compound, space group, system, method, remark, result
H-Si(110) surface with each top Si atom singly terminated, -, "etch step (*Si)(*SiH)2SiH + HF(g) → (*SiH)2SiHF + *SiH (HF breaking the Si-Si back bond), 1.25 nm² supercell", HSE06-D3(BJ)//r2SCAN+rVV10 with a CCSD(T) cluster correction, not checked against measurements, E_ads = E(surface + reactant) − E(surface) − E(reactant) -0.10 eV; reaction energy ΔEr (product relative to isolated reactants) -0.56 eV
reduced-density amorphous InGaZnO4 (ρ = 5.24 g cm⁻³), -, "O atom (bonded to 3 In and 1 Zn at 2.04 to 2.30 Å), non-defective cell, melt-quench realization 2", r2SCAN with semicore states, such values missed their lab check; a learned potential made the glass, nuclear quadrupole coupling constant C_Q of ¹⁷O 3.76 MHz
"polar orthorhombic (Pca21) HfO2 with Gd on 3.12% of the cation sites, Sc on 3.12% of the cation sites and compensating vacancies on 1.56% of the O sites", -, "stress-free, one quasi-random Hf30GdScO63 cell", LDA, not checked against measurements; 4f levels left out, calculated band gap (counting any defect levels) 3.5 eV
"dissociative (e,2e) reaction of gas-phase HNO3 leading to neutral NO3 and the H⁺ ion", -, parent molecule: nitric acid, ωB97M-V//ωB97X-D3(BJ), -, 0 K thermochemical threshold energy 17.89 eV
gas-phase reaction MoCl(NMe2)4 → MoCl(NMe2)3 + NMe2, -, -, r2SCAN-D4//PBE0-D3(BJ), not checked against measurements, enthalpy of bond dissociation at 298 K 195.3 kJ mol⁻¹
"gaseous N,N'-di-tert-butylacetamidine (HtBu-amd)", -, "C atom (bonded to 3 H and C; C-C 1.52 Å), isolated, in vacuum", r2SCAN ΔSCF on r2SCAN+rVV10 geometries, -, "C 1s ionization potential (IP, relative to vacuum, aligned to one experimental line) 290.59 eV; ΔEB(C 1s) relative to C bound to 4 H in CH4(g) -0.25 eV; initial-state part of BE(C 1s) − BE(1s of C bonded to 4 H in CH4 gas) 0.64 eV; final-state contribution to the C 1s core-level shift relative to C bonded to 4 H in gas-phase CH4 -0.89 eV"
Co + Os system (two neutral atoms in free space), -, "lowest-energy state found, with respect to the isolated atoms", scalar-relativistic PBE0, "not checked against measurements; lacks spin-orbit coupling, which matters here", interatomic potential energy U(r) at r = 1.6 Å 4.383 eV; interatomic potential energy U(r) at r = 1.8 Å -0.149 eV; interatomic potential energy U(r) at r = 2 Å -1.580 eV
ferroelectric Pca2_1 Hf0.5Zr0.5O2(001) film sandwiched between Mo(110) electrodes under short-circuit conditions, -, "8 cation planes thick, ordered alloy, bcc Mo strained to fit the film, abrupt single-domain model, polarization counted from cubic fluorite, with 1/2 O removed for each outermost cation at its top interface, polarized away from the top interface, at the interface that the polarization points toward", r2SCAN+rVV10, not checked against measurements; the film reconstructed here, vertical distance between the outermost film cations and the electrode's surface plane 2.56 Å; buckling Δz of the first electrode plane 0.31 Å; electrode Bader charge (half nearest the interface) 0.38 e/nm²; Bader atomic charge averaged over the film's outermost O atoms -1.26 e; largest outward offset of the film's O from its terminal cation layer 1.10 Å
reaction Ni(Me-amd)2* → Ni(Me-amd)* + Me-amd* on Ni-terminated δ-Ni2Si(100) (axes b < a < c) precovered with 6.4 CH3 per nm², -, "1.57 nm² cell, Me-amd: N,N'-dimethylacetamidinate", r2SCAN+rVV10//rev-vdW-DF2, "the same calculation in rev-vdW-DF2 missed its lab check on clean surfaces' barriers; the barrier may be too high, as the path starts above the reactants' lowest state; the saddle has no imaginary mode on a rigid slab; the surface itself rearranges; the layer rearranges into a higher form than its reference, and a lower one may exist; DFT didn't follow the whole path; the saddle is mainly another motion than the bond's breaking", transition-state energy relative to the gas-phase reactant -1.20 eV
loss of one As atom from As(OH) to give OH in the gas phase, -, -, r2SCAN-D4//ωB97X-D3(BJ), not checked against measurements, 0 K bond dissociation energy 3.25 eV
the reaction SiBr2I2* → SiBrI2* + Br* on Si-terminated TaSi2(10-12), -, -, harmonic transition-state theory on RPBE//rev-vdW-DF2, "the path may rise further; only an estimate, as no saddle converged; further bonds break past the saddle; the reactant is unbound in this method, so this means little", log10 of the forward rate constant in s⁻¹ at 200 °C 10.0; log10 of the forward rate constant in s⁻¹ at 300 °C 10.5; log10 of the forward rate constant in s⁻¹ at 400 °C 10.8
Ir (iridium), -, "H hopping between interstitial positions, path: the lowest for long-range travel", PBEsol, a rival form or path lies close; this method missed its lab check, "activation energy for migration under hydrostatic strain, volume change -1.5% 0.461 eV; activation energy for migration under hydrostatic strain, volume change +1.5% 0.379 eV; Em at -2% biaxial (111) in-plane strain, most favourable orientation 0.444 eV; Em at +2% biaxial (111) in-plane strain, most favourable orientation 0.241 eV; Em under [100] uniaxial stress at -1% strain (most favourable orientation) 0.430 eV; Em under [100] uniaxial stress at +1% strain (most favourable orientation) 0.406 eV"
Pt7Cu intermetallic, No. 225, -, r2SCAN with spin–orbit coupling + Boltzmann transport, the same calculation in r2SCAN missed its lab check, "electron mean free path λ at 295 K, from the ρλ product and the phonon-limited resistivity 4.37 nm; current-weighted mean electron scattering length λ_mfp at 295 K 5.41 nm"
gas-phase dissociation Zn(SiMe3)2 → Zn(SiMe3) + SiMe3, -, -, B2GP-PLYP-D3(BJ)//ωB97X-D3(BJ), not checked against measurements, 0 K bond dissociation energy 2.66 eV
reaction MoF5* + BH2* → MoF4* + BH2F* on Mo(110) precovered with 23.2 B per nm², -, 1.12 nm² surface supercell, harmonic transition-state theory on rev-vdW-DF2, "this method missed its lab check on clean surfaces' barriers; a ligand has nearly left the adsorbed molecule; an adsorbed state may be short-lived; the barrier may be too low, as DFT didn't follow the whole path; only an estimate, as no saddle converged; further bonds break past the saddle", "log10(kf/s⁻¹) at 200 °C, per site at unit coverages 4.2; log10(kf/s⁻¹) at 300 °C, per site at unit coverages 5.5; log10(kf/s⁻¹) at 400 °C, per site at unit coverages 6.5"
α-quartz silicon dioxide, -, "N-on-O substitution, M_tot = 2 μ_B at q = +1, M_tot = 1 μ_B at q = 0", DD-r2SCAN, "such barriers missed their lab check, and real ones can be far lower", "classical h⁺ capture barrier (CCD curve crossing, q_initial = 0) 0.42 eV; Marcus-theory energy barrier to hole capture, initial charge 0 0.29 eV"
zinc blende Al0.67Sc0.33N with Lu on 2.08% of the cation sites, -, "stress-free, one quasi-random Al31Sc16LuN48 cell", r2SCAN+rVV10, -, effective number of nearest neighbors of Al 4.0; average bond length of Al 1.913 Å; effective number of nearest neighbors of Sc 4.0; average bond length of Sc 2.074 Å; effective number of nearest neighbors of Lu 4.0; average bond length of Lu 2.138 Å
the reaction (CH3)3CNH* → (CH3)3CN* + H* on Si-terminated tetragonal MoSi2(112), -, -, optB88-vdW//rev-vdW-DF2, the same calculation in rev-vdW-DF2 missed its lab check, activation energy (Ea) relative to the adsorbed reactant state 1.50 eV
"hydroxylated ZrO2(-111) in the monoclinic phase, with 4.5 bridging OH/nm²", -, "reaction [C6H6N]* + Ru(tmm)(CO)3 → [C6H6N]Ru(tmm)(CO)2* + CO (Ru(tmm)(CO)3 = tricarbonyl(trimethylenemethane)ruthenium) at a full inhibitor layer of aniline (bound by aniline + OH* → C6H6N* + H2O; 2.3 per nm²), less one molecule per cell,, in-plane cell area 1.33 nm², pressure of the gas 10 Pa", transition-state theory on ωB97M-V//r2SCAN+rVV10, not checked against measurements; an unconfirmed saddle; with estimated vibrations, log10[k(250 °C)/s⁻¹] for the adsorbed precursor state reacting -6.7
amorphous HfO2 with 6.7 OH/nm², -, "trimethylaluminium adsorbed, 1.19 nm² surface unit cell", transition-state theory on optB88-vdW//r2SCAN+rVV10, not checked against measurements; one patch of a glass that a learned potential made, "activation energy of non-dissociative desorption at 250 °C (Arrhenius) 1.47 eV; lg(k_des/s⁻¹), molecular desorption, T = 150 °C 1.6; lg(k_des/s⁻¹), molecular desorption, T = 250 °C 5.0; lg(k_des/s⁻¹), molecular desorption, T = 350 °C 7.3; lg(k_des/s⁻¹), molecular desorption, T = 450 °C 8.9"
the reaction CH3CH(CH3)NH* → CH3CH(CH3)N* + H* on Al-terminated θ-CuAl2(001), -, -, optB88-vdW//rev-vdW-DF2, the same calculation in rev-vdW-DF2 missed its lab check, activation energy (Ea) relative to the adsorbed reactant state 1.17 eV
gas-phase dissociative electron attachment e⁻ + HiPr-amd → (CH3)2CHNC(CH3)NH + iPr⁻, -, "parent molecule: N,N'-diisopropylacetamidine", PBE0-D3(BJ)//ωB97X-D3(BJ), not checked against measurements, 0 K thermochemical threshold energy 3.66 eV
amorphous Al2O3 with 7.2 OH/nm², -, "reaction [C8H17S]* + MoCl5 → Cl* + [C8H17S]MoCl4 at a full inhibitor layer of 1-octanethiol (bound by OctSH + OH* → C8H17S* + H2O; 4.5 per nm²), in-plane cell area 1.11 nm², pressure of the gas 10 Pa", transition-state theory on optB88-vdW//r2SCAN+rVV10, "not checked against measurements; from a constrained structure, not a true saddle; one patch of a glass that a learned potential made; the separated products may be too high; the slab has a lower form; the top may be a constrained point on the way into the layer; with estimated vibrations", "common logarithm of the net per-site reaction rate in s⁻¹ at 250 °C, competition from other reactions ignored -2.7; common logarithm of the net per-site reaction rate in s⁻¹ at 400 °C, competition from other reactions ignored -2.3; common logarithm of the net per-site reaction rate in s⁻¹ at 550 °C, competition from other reactions ignored -1.9"
a shorted capacitor of tetragonal (P4mm) BaTiO3 (001) between SrO-ended SrMoO3(001) electrodes, -, "17 cation planes thick, ending in TiO2, cubic perovskite SrMoO3 strained to fit the film, abrupt single-domain model", TASK on r2SCAN+rVV10 geometries, "not checked against measurements; carriers spilled into the film in r2SCAN+rVV10, so barriers and fields reflect a pinned band edge, not the interface", out-of-plane E-field in the film (negative if depolarizing) -1.8 MV/cm
AlN (0001) face with adsorbed fluorine (F/top-layer Al atomic ratio = 0.75), -, surface Al atom (bonded to F and 3 N; 1.7 Å below the surface's top heavy atom; one of 3 alike), PBEsol ΔSCF on r2SCAN+rVV10 geometries, "its lab check passed, but had no case like this; the slab has an unscreened polarization field; its calibration, in a metal, may not carry over", "Al 2p3/2 ionization potential (IP, relative to vacuum, aligned to one experimental line) 79.89 eV"
"TiN(111), with a full layer of O in the places of the next N, and H on one O in three", -, "C atom (bonded to 3 H and Ga; one of 3 alike) of intact adsorbed GaMe3, coverage 1.08 per nm²", RPBE ΔSCF on r2SCAN+rVV10 geometries, not checked against measurements; an idealized termination; the hole is probably overscreened in this small cell, C 1s XPS chemical shift vs. gas-phase Ga(CH3)3 (C bonded to 3 H and Ga) after adding the surface's pre-adsorption work function -2.09 eV
Sn segregant at the Ti-terminated Cu(111)/TiN(111) coincidence interface, -, "one impurity atom per 0.66 nm², near-coincidence match of 4:3 surface cells, in-plane rotation 30°, misfit accommodated by straining TiN -2.4% and -2.4%", RPBE, "not checked against measurements; an idealized interface, with no sites tried inside the TiN", "E_seg,min (from a bulk Cu substitutional site, negative if bound) -0.41 eV"
BN (boron nitride), No. 216, Si interstitial defect, DD-RSH-CAM, the guest may have taken a host atom's site, "r_min(Si–N), charge state q = +2 1.68 Å; r_min(Si–N), charge state q = 0 1.72 Å"
HfZrO4 (HZO), No. 7, "Co interstitial defect, atomically ordered alloy, minimum-energy site along the migration pathway", r²SCAN, a rival form or path lies close; not checked against measurements, relaxation volume ΔV_rel of the 0 charge state 8.8 Å3
clean W(110) surface, -, "surface W atom (bonded to H and 10 W, and to N and C of the adsorbate; 0.1 Å above the adsorbate-free surface's top heavy atom) beside reacted Mo(NMe2)4 (split into C8H22MoN4 (on W) and 2 × H (on W)), adsorption density 0.88 nm⁻²", PBEsol ΔSCF on r2SCAN+rVV10 geometries, "its lab check passed, but had no case like this; other products may be lower", "W 4f7/2 binding energy (referenced to the Fermi level, calibrated to one measured line) 31.65 eV; W 4f7/2 CLS relative to the substrate component 0.26 eV"
gas-phase dissociative ionization e⁻ + Ni(CO)2(PMe3) → Ni(CO)(PMe3) + CO⁺ + 2 e⁻, -, -, B2GP-PLYP-D3(BJ)//ωB97X-D3(BJ), not checked against measurements, 0 K thermochemical threshold energy 15.84 eV
Cr + Cs system (two neutral atoms in free space), -, "lowest-energy state found, with respect to the isolated atoms", scalar-relativistic ωB97M-V, not checked against measurements, interatomic potential energy U(r) at r = 0.3 Å 8238.1 eV; interatomic potential energy U(r) at r = 0.35 Å 5573.3 eV; interatomic potential energy U(r) at r = 0.4 Å 3929.4 eV; interatomic potential energy U(r) at r = 0.45 Å 2834.2 eV; interatomic potential energy U(r) at r = 0.5 Å 2047.7 eV; interatomic potential energy U(r) at r = 0.6 Å 1108.5 eV